At the an optimally tuned hybrid (PBE-based) level, hexagonal Al1 As2 Ga1 Si2 [P6$_3$mc] shows an optimally tuned α$_{SR}$ of 31.8 % and a Wannier function spread (tuning orbital) of 2.00 Å².
According to an optimally tuned hybrid (PBE-based), cubic Cu12 O16 Ti5 [I23] has an optimally tuned α$_{SR}$ of 31.1 % and a Wannier function spread (tuning orbital) of 1.89 Å².
At the an optimally tuned hybrid (PBE-based) level, tetragonal F4 Li1 Y1 [P4/nbm] shows an optimally tuned α$_{SR}$ of 44.3 % and a Wannier function spread (tuning orbital) of 0.58 Å².
According to an optimally tuned hybrid (PBE-based), chalcopyrite CdSnP2 [I-42d] has an optimally tuned α$_{SR}$ of 20.1 % and a Wannier function spread (tuning orbital) of 3.82 Å².
At the an optimally tuned hybrid (PBE-based) level, tetragonal Cd1 Cs4 Hg1 Sn2 [P4$_2$/m] shows an optimally tuned α$_{SR}$ of 15.2 % and a Wannier function spread (tuning orbital) of 7.56 Å².
According to an optimally tuned hybrid (PBE-based), tetragonal As4 Ga2 Mg1 Sn1 [I$\bar{4}$] has an optimally tuned α$_{SR}$ of 25.9 % and a Wannier function spread (tuning orbital) of 3.58 Å².
According to an optimally tuned hybrid (PBE-based), orthorhombic Mg1 Mo1 O6 Te1 [P2$_1$2$_1$2] has an optimally tuned α$_{SR}$ of 27.6 % and a Wannier function spread (tuning orbital) of 1.00 Å².
At the an optimally tuned hybrid (PBE-based) level, CuInTe2 [I-42d] shows an optimally tuned α$_{SR}$ of 28.9 % and a Wannier function spread (tuning orbital) of 8.79 Å².
According to an optimally tuned hybrid (PBE-based), trigonal Cu6 K1 Na1 S4 [P$\bar{3}$m1] has an optimally tuned α$_{SR}$ of 28.1 % and a Wannier function spread (tuning orbital) of 0.68 Å².
At the an optimally tuned hybrid (PBE-based) level, rhombohedral Ca1 F3 In1 [R3m] shows an optimally tuned α$_{SR}$ of 52.3 % and a Wannier function spread (tuning orbital) of 3.92 Å².
At the an optimally tuned hybrid (PBE-based) level, tetragonal Cu1 N3 [I4$_1$/amd] shows an optimally tuned α$_{SR}$ of 28.0 % and a Wannier function spread (tuning orbital) of 1.34 Å².
According to an optimally tuned hybrid (PBE-based), tetragonal B1 C14 N1 Si16 [P$\bar{4}$2m] has an optimally tuned α$_{SR}$ of 25.6 % and a Wannier function spread (tuning orbital) of 1.98 Å².